DFT results

cotunnite-type CaH2 [Pnma] was studied in r2SCAN, where its conduction-band density-of-states effective mass equals 2.0 m0, its effective density of states in the conduction band at 300 K equals 7e+19 cm⁻³, its splitting between the lowest and second-lowest conduction bands equals 0.00 eV, its hole mass equals 1.8 m0, its hole density-of-states effective mass equals 3.3 m0 and its effective valence band density of states (300 K) equals 1.5e+20 cm⁻³.